Simulation summary

crystal & symmetry & case & functional & remark & result \\
\hline
ZrNb$_2$MoS$_8$ & Imm2, No. 44 & - & HISS & - & largest atomic spin magnetic moment 0.676 μ_B \\
Co$_2$Rh$_3$PtNi$_2$ & Cm, No. 8 & - & DFT (PBEsol) & - & formation energy per atom 0.04 eV per atom \\
V2TaNbO8 & Immm & (001) surface, 10.0 Å film & DFT (r2SCAN) & - & electronic DOS in a window of about ±0.2 eV centered on the Fermi energy 0.304 states/eV per atom; spin polarisation near the Fermi level 99.78 %; largest atomic spin magnetic moment 1.546 μ_B \\
CoVO$_4$ (100) surface & C2/m, No. 12 & 11.0 Å thick film & hybrid DFT (HSE06) & - & theoretical energy band gap 2.93 eV \\
AsSe$_2$ & C2/m, No. 12 & two-dimensional (2D) nanosheet, 1 layer thick & HSE06+D3 & - & theoretical energy band gap 1.45 eV \\
Mg3InAlN4 & Cc & neutral N vacancy (next to 2 Al and 3 Mg), 36-atom cell & AM05 & - & theoretical largest eigenvalue gap in the neighborhood of the Fermi level 1.355 eV; theoretical gap between the highest occupied and lowest unoccupied levels 0.000 eV \\
Ta$_2$W$_2$O$_{11}$ & R$\bar{3}$m, No. 166 & two-dimensional (2D) nanosheet, 2-layer stack & DFT (PBEsol) & - & VBM depth below vacuum 8.86 eV \\
Sb$_3$O$_4$Cl & P2/c, No. 13 & neutral interstitial H atom, 32-atom supercell, elemental reference states & hybrid DFT (HSE06) & doubtful: it includes the strain energy of another functional's geometry & defect formation enthalpy ΔH$_f$ 1.63 eV \\